Simulation summary

We ran MS2 on a (010)-oriented film of SiCO4 (ca. 8 Å thick, in the ordered crystal's own setting, outermost O sites occupied by Te) and found that its ionization energy is 5.54 eV.

We ran SevenNet-0 (machine-learned potential) on rhombohedral PbSc2SnO6 in R3, rhombohedral and found that its elastic stiffness coefficient c44 is 47.91 GPa, its maximum phonon frequency at Γ (simulation cell) is 624.5 cm-1, its ν_H is 0.327, its v_L (polycrystal) is 5.669 km/s, its v_t (polycrystal) is 2.875 km/s and its Debye temperature from elastic constants is 403.0 K.